First-principles data

gaseous RhBr⁻, doublet, anion of: rhodium monobromide
functional: ωB97X-D3(BJ)
zero-point energy: 0.012 eV
vibrational wavenumber in the harmonic approximation: 202 cm⁻¹

WC in P-6m2, Na migration by the vacancy mechanism, on W's site, paired with a vacancy of W
functional: DFT-r2SCAN
remark: this method missed its lab check; may not be converged with the cell's size
diffusion activation energy at constant vacancy concentration: 2.76 eV